Calculated properties

formula & symmetry & system & functional & remark & result \\
\hline
amorphous ternary oxide containing indium and zinc in a mole ratio of 1 to 1 & - & O atom (bonded to 4 In; 2.91 Å from the defect) at an O vacancy holding one H (charge +1; as H on metal; the missing O was bonded to 2 In and 2 Zn; nearest metals Zn at 1.9 Å, In at 2.1 Å, Zn at 2.6 Å, In at 3.0 Å and In at 3.6 Å) & HSE06 on r2SCAN geometries & such values missed their lab check; a learned potential made the glass & C_Q(¹⁷O) -1.85 MHz \\
bare Pt(111) slab & - & O atom (bonded to H and C, and to Pt of the surface) of intact adsorbed EtOH, coverage 0.94 per nm² & r2SCAN+rVV10 & - & O-H bond distance 0.97 Å; O-C bond distance 1.46 Å; interatomic distance of the O-Pt bond (adsorbate to substrate) 2.28 Å; height z (z = 0 at the top heavy atom of the adsorbate-free surface) 2.3 Å \\
gas-phase formation of SiHI₂OCH₂CH₃ and H₂ from SiH₂I₂ and CH₃CH₂OH by protonolysis & - & - & ωB97M-V//ωB97X-D3(BJ) & - & enthalpy change from reactants to products at 298 K -103.9 kJ/mol; Δ_rG(100 °C, 1 bar) -85.1 kJ/mol; Δ_rG(200 °C, 1 bar) -79.5 kJ/mol; Δ_rG(300 °C, 1 bar) -74.2 kJ/mol; Δ_rG(400 °C, 1 bar) -69.0 kJ/mol \\
an N vacancy near the interface of Al2O3 on Al0.25Ga0.75N(0001) & - & 6.1 Å into the Al0.25Ga0.75N from interface 2, the N face, (000-1), of Al0.25Ga0.75N against Al2O3, at a site bonded to 1 Al + 3 Ga & HSE06 & one site in one model; a metastable level; this method missed its lab check; includes rebonding & Franck–Condon (vertical) charge transition level, +3 → +2, above the Al₀.₂₅Ga₀.₇₅N valence band edge 1.83 eV; Franck-Condon relaxation energy in charge state +2 after the vertical transition from +3 1.04 eV; Franck–Condon (vertical) charge transition level, +2 → +3, above the Al₀.₂₅Ga₀.₇₅N valence band edge -0.28 eV; Franck-Condon relaxation energy in charge state +3 after the vertical transition from +2 1.07 eV; ΔQ (+3/+2) 4.1 amu^½ Å \\
ZnInGaO4 & R3m & Be on Ga's site, ordered model, charge +1, no free-carrier scattering, 1e20 defects/cm³ & PBEsol (partly with r2SCAN force constants) + T-matrix and Boltzmann transport & the same calculation in r2SCAN missed its lab check on dopants that give free carriers; the real, disordered material conducts heat much less well & average inverse relaxation time for phonon-defect scattering at 0.5 THz (mass term only) 0.0048 ns⁻¹; average inverse relaxation time for phonon-defect scattering at 1 THz (mass term only) 0.074 ns⁻¹; average inverse relaxation time for phonon-defect scattering at 1.5 THz (mass term only) 0.39 ns⁻¹; average inverse relaxation time for phonon-defect scattering at 2 THz (mass term only) 0.90 ns⁻¹; average inverse relaxation time for phonon-defect scattering at 3 THz (mass term only) 1.8 ns⁻¹; average inverse relaxation time for phonon-defect scattering at 4 THz (mass term only) 5.4 ns⁻¹ \\
bulk CdF2 & Fm-3m & etch reaction CdF2(s) + 2 NH3(g) → CdF2(NH3)2(g) & rev-vdW-DF2//r2SCAN+rVV10 & only r2SCAN+rVV10 has a lab check's verdict & ΔE_overall per atom removed 1.16 eV \\
amorphous Na2Si2O5 & - & reaction Na-O + NH3 → Na-NH2 + H-O of one molecule with one Na-O bond, at one 2.27 Å bond picked for a low transition state, with the attacked Na bonded to 4 O, and the leaving O to 1 Si and 3 Na at angles of 88°, 120° and 139° to the bond, with the molecule beside it, before it reacts & r2SCAN+rVV10 & a learned potential made the glass; other bonds change too & internuclear distance r between the attacked sodium and the leaving oxygen 3.62 Å; Na···N separation of the attacked centre and the guest molecule's N 2.42 Å; N–H distance (N from the molecule, H the transferred atom) 1.04 Å; d(O_leaving–H_transferred) 1.79 Å \\
fourth intermediate in the aqueous cleavage of the Si-O bond of Si(NH2)3-OSiH3 (a cluster model of silicon oxynitride) by HF with HCl & - & 3 further explicit waters, etchant at 1 mol/L, its parts already together, associative path; at this point: adduct & ωB97M-V/SMD//B3LYP-D4 & - & Si-O Wiberg bond order (bond to the leaving group) 0.35; IAO charge on the central Si atom 1.80 e; leaving O atom charge (IAO) -0.83 e; Wiberg bond order of the new Si–F bond 0.50 \\
amorphous ternary oxide containing indium and zinc in a mole ratio of 1 to 2 & - & O atom (bonded to 3 In and 1 Zn; 3.29 Å from the defect) at interstitial H (charge +1; as a hydroxyl; nearest metals Zn at 2.5 Å, Zn at 2.6 Å, Zn at 2.6 Å, Zn at 2.7 Å and Zn at 2.9 Å) & r2SCAN & not checked against measurements; a learned potential made the glass; without the cell's charged background, about 0.2 eV higher per unit of positive charge; with the core hole its sign may differ & initial-state chemical shift of the O 1s binding energy from its mean in the defect-free film -0.13 eV; O 1s binding energy shift without final-state effects, relative to the same atom in the absence of the defect 0.03 eV \\
CoSi & P213 & B20 structure, in tension along [111], other stresses relaxed & r2SCAN & - & length of the most stretched Co–Si bond at 0% tensile strain 2.292 Å; length of the most stretched Co–Si bond at 1% tensile strain 2.312 Å; length of the most stretched Co–Si bond at 2.5% tensile strain 2.342 Å; length of the most stretched Co–Si bond at 5% tensile strain 2.395 Å; length of the most stretched Co–Si bond at 7.5% tensile strain 2.452 Å; length of the most stretched Co–Si bond at 10% tensile strain 2.513 Å \\
TiN & Fm-3m & A step (close-packed, with a square microfacet) on the Ti-ended (111) surface, unreconstructed, one layer high, from the vicinal (113) surface with terraces 4.3 Å wide, lowest-energy edge termination in PBEsol at midway chemical potentials, whose least coordinated atom is N with 3 neighbours, with 1.3 more N atoms per period than the crystal and its terraces would have & PBEsol & such dipoles came out smaller than the few measured ones & step dipole moment per repeat unit (positive when it reduces the work function) 0.069 D \\
three-reactant thermal ALD of molybdenum on the Mo(111) facet, with a Mo(C₆H₆)₂ dose, then an O₂ dose, then a H₂ dose & - & doses: 10 Pa for 2 s then 100 Pa for 10 s then 100 Pa for 10 s, with 5 s purges & a mean-field microkinetic model on r2SCAN+rVV10//rev-vdW-DF2 (worse than guessing on published processes) & this model missed its lab check; the model has no sink for the precursor's carbon, so any that stays limits growth; saturation is unsure, as dense layers rebuild the surface; no growth of Mo, with solid MoO2 favoured; that may be false, as this functional puts deposition too far uphill; the lack of growth may be false, as a ligand can't leave in the model & net Mo atom uptake per ALD cycle at 100 °C 0.00 atoms/nm²; net Mo atom uptake per ALD cycle at 200 °C 0.00 atoms/nm² \\
cubic perovskite SrTiO₃ & - & In substituting for Ti (In(Ti)) & HSE06 & - & nearest-neighbour distance d_NN of In (neighbour: O), charge +1 2.05 Å; magnitude of the In displacement from its lattice site for defect charge +1 0.04 Å \\
InGaZnO4 (R3m) with I on 1.56% of the O sites (7.7×10²⁰ cm⁻³) & - & crystal with Ga and Zn in separate layers, periodic array of neutral dopants, site beside 1 Ga and 3 Zn, at the undoped r2SCAN lattice, no spin-orbit coupling & LAK on r2SCAN geometries & the same calculation in HSE06 missed its lab check & electron optical mass parallel to c for the rigid-band host at equal carrier concentration 0.400 m₀; Drude effective mass transverse to the c axis of the dopant-free host with the same number of electrons in rigid bands 0.391 m₀ \\
gas-phase dissociation Ru(acac)2(cod) → Ru(acac)2 + cod & - & acac: acetylacetonato, cod: 1,5-cyclooctadiene & ωB97M-V//ωB97X-D3(BJ) & not checked against measurements & bond strength (BDE, 0 K) 2.26 eV \\
bare β-Si3N4(0001) & - & C atom (bonded to O and Mo; C-O 1.13 Å, C-Mo 2.14 Å) of intact adsorbed Mo(CO)6, coverage 0.67 per nm² & PBEsol ΔSCF on r2SCAN+rVV10 geometries & its lab check passed, but had no case like this; the surface is metastable, as it has a lower form; at best metastable, as a reacted form is lower; less sure, as electrons probably drifted into a level that the hole pulls down & C 1s binding energy (referenced to the vacuum level of the adsorbate-free surface, calibrated to one measured line) 293.14 eV \\
monoclinic HfO2 & P21/c & Ba on Hf's site next to Sn on Hf's site, charge -2, atom: O with 1 Sn at 1.95 Å, 1 Hf at 2.02 Å and 1 Ba at 2.39 Å, 1.9 Å from the defect & HSE06 ΔSCF on r2SCAN geometries & such values missed their lab check & O 1s XPS chemical shift vs. the equivalent site in the defect-free crystal -0.81 eV; O 1s XPS chemical shift vs. the mean of all oxygen sites in the defect-free crystal -1.07 eV \\
hexagonal Ru & P6₃/mmc & Ar randomly substituted for Ru, 3.1 per 100 lattice sites & PBEsol & - & Fermi-level DOS per atom 0.84 states/(eV atom) \\
Ge4Se3S & P-1 & interstitial Ru, an ordered alloy, with the pure elements as reservoirs & rev-vdW-DF2 with HSE06 band edges & a lower state may be missing; not checked against measurements & midgap formation energy 1.36 eV; defect charge state q (E_F at midgap) 0.00 e \\
Ta on Hf's site near the interface of amorphous HfO2 on amorphous SiO2 & - & 0.1 Å into the amorphous HfO2 from interface 2, at a site bonded to 7 O & HSE06 & one site in one model & net spin moment of the cell at charge +1 0.00 Bohr magnetons; shortest interatomic distance from the Ta atom to a bonded neighbour, O, charge state +1 1.892 Å; atomic charge of Ta in the intrinsic atomic orbital basis, charge state +1 1.92 e \\
SrHfO₃ perovskite (1 W_Hf + 1 Sr vacancy per 8 f.u.) & - & lowest arrangement found, stress-free, space group P1 & HSE06 on r2SCAN+rVV10 geometries & not checked against measurements & theoretical band gap E_g 3.9 eV \\
non-crystalline TiSi₂O₆ & - & one NH3 molecule, at one cell's lowest site, centred 2.3 Å from the nearest atom of the undisturbed glass, closest contact H to O 1.78 Å, at rest & r2SCAN+rVV10 & a learned potential made the glass; bonds of the glass change; counted from a lower form of the glass & 7th highest harmonic eigenfrequency of the guest with the glass immobilised 700 cm^-1; 8th highest harmonic eigenfrequency of the guest with the glass immobilised 670 cm^-1; 9th highest harmonic eigenfrequency of the guest with the glass immobilised 410 cm^-1; 10th highest harmonic eigenfrequency of the guest with the glass immobilised 300 cm^-1; 11th highest harmonic eigenfrequency of the guest with the glass immobilised 210 cm^-1; 12th highest harmonic eigenfrequency of the guest with the glass immobilised 180 cm^-1 \\
otherwise H-covered Si(001)-2×1 & - & reaction Ga(CH3)2* + H* → GaCH3* + CH4(g) (elimination from an adsorbed fragment; the group's CH3 leaves with the other site's H, and its Ga atom bonds to that site) at neighbouring atoms of two dimers in one row (Si-Ga(CH3)2 and Si-H), 2.36 nm² cell & r2SCAN+rVV10 & its k-points omit Γ, so the gap may be too wide & slab ε_LUMO referenced to the vacuum level (after the step, any evolved gas removed) -3.34 eV \\
unsupported (111) nanosheet comprising 5 cationic layers of orthorhombic Pbcn-Hf₀.₅Zr₀.₅O₂ & - & indexed on a 4.9 × 5.7 × 5.2 Å cell, Hf and Zr in alternate planes, with 2 × (O replaced by NH) on each face per 48 Å² cell & r2SCAN+rVV10 & not checked against measurements; the bare film is only metastable; it may have no barrier to the lower form; only metastable & surface functionalization energy per O replaced by NH (from the bare film, reactant NH₃, byproduct H₂O, negative if downhill) 1.210 eV \\
boundary diffusion of Cu in fcc Al along the Σ11 (332)[11̄0] symmetric tilt boundary & - & - & PBEsol & the same calculation in r2SCAN missed its lab check; may depend on the cell's width & minimum activation energy over directions, referenced to bulk diffusion -0.76 eV; activation enthalpy of s·δ·D_gb relative to volume diffusion, lowest-energy direction -1.26 eV \\
Ge4SeS3 & P-1 & N on S's site, an ordered alloy, on the 2i site with 3 Ge neighbours at a mean 2.44 Å, with the pure elements as reservoirs & r2SCAN+rVV10 with HSE06 band edges & not checked against measurements & midgap formation energy 1.43 eV; defect charge state q (E_F at midgap) -1 e \\
zircon (ZrSiO₄) & - & Zr vacancy complexed with the H interstitial (V(Zr)–Hᵢ), charge -3 & r2SCAN & such values missed their lab check & initial-state O 1s core-level binding energy shift relative to the pristine crystal for an atom 1.5 Å from the defect center 0.30 eV; initial-state O 1s BE shift vs. pristine bulk (one atom at 2.2 Å from the defect center, lower-valued of 2 distinct environments there) -1.93 eV; O 1s BE shift vs. defect-free bulk in the initial-state approximation (single atom 2.2 Å from the defect centre, higher-valued of 2 environments at this distance) -1.62 eV; initial-state O 1s core-level binding energy shift relative to the pristine crystal for an atom 2.4 Å from the defect center -1.71 eV; initial-state O 1s BE shift vs. pristine bulk (one atom at 2.5 Å from the defect center, lower-valued of 2 distinct environments there) -1.99 eV; O 1s BE shift vs. defect-free bulk in the initial-state approximation (single atom 2.5 Å from the defect centre, higher-valued of 2 environments at this distance) -1.58 eV \\
dangling bond on an N atom bonded to two Ga and one Al, near Si₃N₄/polar-Al₀.₂₅Ga₀.₇₅N interfaces & - & 0.9 Å into the Al0.25Ga0.75N from interface 2, the N face, (000-1), of Al0.25Ga0.75N against Si3N4, total charge +1, reaction: N-H + H on an anion → bare N + H2 & HISS + transition-state theory with a kT/h prefactor & one path at one site in one model; a lower spin state wasn't relaxed; not checked against measurements & log10 of the ZPE-corrected forward rate constant in s⁻¹ at 125 °C -60.0; log10 of the ZPE-corrected forward rate constant in s⁻¹ at 400 °C -30.0 \\
gaseous Fe(OAc)3⁺ & - & triplet, cation of: tris(acetato)iron & r2SCAN-D4//ωB97X-D3(BJ) & - & electronic energy of the septet relative to the triplet 1.10 eV \\
rutile GeO₂ & P4₂/mnm & Hg substituting for Ge (Hg(Ge)), net spin 1 μB at charge -1 and 0 μB at charge -2 & r2SCAN + one-dimensional multiphonon theory with HSE06 coupling & other routes probably dominate; such values missed their lab check badly, and real capture can be far faster & direct multiphonon electron capture cross-section at 300 K, charge state -1 9.1e-21 cm² \\
trisilylamine adsorbed on α-cristobalite SiO2(101) with 4.9 F per nm² & - & coverage 0.61 per nm², intact & r2SCAN+rVV10 & - & surface deformation energy 0.00 eV; adsorbate contribution to the deformation energy 0.01 eV; interaction energy between the deformed adsorbate and the deformed surface -0.42 eV; ΔE_c,nl on adsorption (nonlocal dispersion term) -0.27 eV \\
amorphous ternary oxide containing indium and zinc in a mole ratio of 5 to 1 & - & O atom (neighbours Zn at 2.01 Å (which has 3 O), In at 2.05 Å (6 O), Zn at 2.09 Å (4 O), In at 2.18 Å (6 O); 2.76 Å from the defect) at an O vacancy (charge 0; the missing O was bonded to 1 In and 2 Zn; nearest metals Zn at 1.6 Å, Zn at 1.6 Å, In at 1.8 Å, In at 3.1 Å and In at 3.6 Å), 1 eV broadening, energy scale calibrated to ZnO's measured peak & r2SCAN with half a core hole & not checked against measurements; a learned potential made the glass & O K-edge absorption cross section at the 1st of 3 peaks 1.10 Mb; peak absorption cross section at the oxygen K edge (2nd peak out of 3) 0.96 Mb; photoabsorption cross-section σ at the 3rd of 3 O K-edge peaks 0.82 Mb \\